First-principles data

Calculations on the gas-phase dissociative electron attachment e⁻ + ZrCl2(NMe2) → ZrCl(NMe2)⁻ + Cl with r2SCAN-D4//ωB97X-D3(BJ) (remark: not checked against measurements) yield a thermodynamic threshold energy at 0 K of 4.72 eV.
Calculations on a surface Si atom (bonded to 2 Si and 3 Ti, and to N of the adsorbate; 0.1 Å below the adsorbate-free surface's top heavy atom; one of 2 alike) beside adsorbed atomic N on bare C54-phase TiSi₂(001) (coverage 0.64 × 10¹⁴ cm⁻²) with r2SCAN on r2SCAN+rVV10 geometries (remark: the thin slab distorts; the surface is metastable, as it has a lower form) yield a ground-state QTAIM charge of Si of 0.34 e, an atoms-in-molecules (AIM) charge on Si with the core vacancy present and its charge counted of -0.28 e and a difference between the highest and lowest initial-state Si 2p3/2 shifts of like atoms of 0.09 eV.
Calculations on NH₂O⁻-mediated Si–N bond breaking in the SiF₃-N(SiH₃)₂ cluster model of silicon nitride in water (with 3 extra explicit water molecules and 1 M etchant, via an associative route) with r2SCAN-D4/SMD//B3LYP-D4 (remark: this method missed its lab check; no saddle was found, so a constrained structure stands in for it; in ωB97M-V/SMD it lies below a neighboring minimum, so is no barrier from that side) yield a ΔG_TS1 relative to the sum of the isolated reactants (Si–N bond making, T = 25 °C) of 31.4 kJ mol⁻¹.
Calculations on an O atom (bonded to 1 Ga and 3 Zn; 3.74 Å from the defect) at interstitial H (charge +1; as a hydroxyl; nearest metals Zn at 2.3 Å, Zn at 2.5 Å, Zn at 2.5 Å, In at 2.6 Å and Ga at 2.7 Å) in In-Ga-Zn oxide (amorphous, 1:1:4 metal atomic ratio) with r2SCAN meta-GGA (remark: such values missed their lab check; a learned potential made the glass) yield a ¹⁷O quadrupole coupling C_Q (eQV_zz/h) of 2.21 MHz and a quadrupolar asymmetry parameter η_Q of 0.47.
Calculations on an O atom (bonded to 1 In, 1 Ga and 1 Zn at 1.81 to 2.12 Å) in low-density amorphous InGaZnO₄ (5.53 g/cm³) (sample 6, generated by quenching, no defect introduced) with r2SCAN with semicore states (remark: such values missed their lab check; a learned potential made the glass) yield a ¹⁷O quadrupole coupling C_Q (eQV_zz/h) of 4.16 MHz.
With r2SCAN meta-GGA, we obtain for alpha-BaAl₂Ge₂ (r2SCAN cell and atomic positions, with c > a > b) (remark: its Fermi surface is small, so slight doping could change this greatly) an average Fermi velocity of 3.40 ×10⁵ m/s.
Calculations on a t-HfO₂ (101) slab in vacuum (P42/nmc, 6 cation layers) (indexed on a 3.6 × 3.6 × 5.2 Å cell, 1×2 cell, bare, doped with 2 Al for Hf and 1 O vacancy per 89 Å² cell, dopants in the outermost cation layer) with LDA on r2SCAN+rVV10 geometries (remark: the same calculation in r2SCAN+rVV10 missed its lab check; the doped film is only metastable with the dopants in the middle) yield a segregation energy E_seg relative to the slab centre (negative = favourable) of -0.195 eV per Al.
With r2SCAN+rVV10, we obtain for bilayer ZrSe₂ (antiparallel, AbC AcB stacking) (out-of-plane pressure of 1 GPa, stacking labeled bottom to top, anions in uppercase) (remark: not checked against measurements) a vacuum-aligned VBM at Γ (upper-side vacuum) of -5.924 eV, a layer-resolved VBM weight (layer 1, numbered bottom to top) of 74 %, a layer-resolved VBM weight (layer 2, numbered bottom to top) of 26 %, a M-point conduction-band minimum (CBM) measured from the upper-surface vacuum level of -5.154 eV, a proportion of the conduction-band-edge state localised in layer 1 from the bottom of 3 % and a proportion of the conduction-band-edge state localised in layer 2 from the bottom of 97 %.